Simulation summary

hexagonal BCaPt3 (P-6m2, no. 187), neutral Pt antisite on the B site (PtB), 30 atoms/cell
functional: DFT-r2SCAN
density of states within about 0.4 eV of the Fermi level: 0.302 states/eV per atom

hexagonal Br3Cl3Zr2 (P-62m, no. 189)
functional: rVV10
density of states within about 0.4 eV of the Fermi level: 0.718 states/eV per atom